Computed values

When the (001) surface of Sr2SbBr [I4_1/amd] (t_film = 10.0 Å) is calculated with HSE06 hybrid DFT, the surface energy is 0.31 J/m2.
When the (100) surface of Co2N [Pnnm] (t_film = 8.4 Å) is calculated with GGA-PBEsol, the mean distance to the nearest neighbour is 1.840 Å, the distance between the film's outermost nuclei is 7.385 Å and the shortest distance between two atoms is 1.774 Å.
When the (110) surface of FrTlCl3 [Fm-3m] (t_film = 7.8 Å) is calculated with r2SCAN+D4, the ionization energy is 6.74 eV.
We ran r2SCAN meta-GGA on the neutral Sr vacancy (VSr) (next to 6 Ba and 6 Sr) in Ba2Sr7 [P-31m] (27-atom simulation cell) (remark: doubtful: the moment doesn't fit the electron count, so bands are partly filled on this k-mesh) and found that its net spin moment of the cell is 9 μB and its largest spin moment on one atom is 0.391 μB.
We ran HSE06 hybrid DFT on Ge substituting for Al in Fe2Al3Si [Fd-3m] (1 in 12) and found that its substitution energy is 0.70 eV.
When the neutral Ti vacancy (VTi) in Ti4Pd4Zn [I4/mmm] (27 atoms per supercell, pure elements as reference) is calculated with HSE06 hybrid DFT (remark: doubtful: it includes the strain energy of another functional's geometry), the formation energy is 1.86 eV.
When B at the Al position (BAl) (site 2 of 4) in In3GaAl4P8 [P3m1] (sublattice concentration 1/12) is calculated with r2SCAN meta-GGA, the substitution energy is 2.38 eV.
We ran r2SCAN meta-GGA on the (110) surface of TiTa2Ru4Al [P4/mmm] (t_film = 8.7 Å) and found that its work function is 4.61 eV.
We ran DFT-LDA on Se at the Cl position (SeCl) (site 1 of 2) in CaHCl2 [P-1] (sublattice concentration 1/20) and found that its net spin moment of the cell is 1 μB and its largest spin moment on one atom is 0.830 μB.
When In substituting for Ge (9-fold site) in CuCo2Ge2 [P2/c] (1 in 12) is calculated with GGA-PBEsol (remark: doubtful: it relaxed to a cell whose proportions differ from the given one's by over 8%), the density of states within about 0.4 eV of the Fermi level is 0.617 states/eV per atom, the spin polarisation near the Fermi level is -4.73 %, the net spin moment of the cell is 2.376 μB and the largest spin moment on one atom is 0.327 μB.
We ran MACE-MPA-0 (machine-learned potential) on Pd substituting for Lu in M-type LuTaO4 [C2/c] (1 in 4) and found that its substitution energy is 10.37 eV.
When MgSc2Ge2 [P4/mbm] is calculated with r2SCAN meta-GGA, the lattice constant a is 6.970 Å and the lattice constant c is 3.972 Å.
We ran LAK on LaLuRh5B4 [Fmm2] and found that its density of states within about 0.4 eV of the Fermi level is 0.299 states/eV per atom.
We ran GGA-PBEsol on the (110) surface of Ti2Mo2Rh [I4/mmm] (t_film = 8.8 Å) and found that its work function is 4.47 eV.
We ran GGA-PBEsol on ZrTi4Pt [Cmmm] and found that its volume is 16.9 Å³/atom.
When the (100) surface of CsNaHgTe2 [I-4m2] (t_film = 7.1 Å) is calculated with GW (G0W0 from r2SCAN), the computed smallest direct gap is 2.209 eV.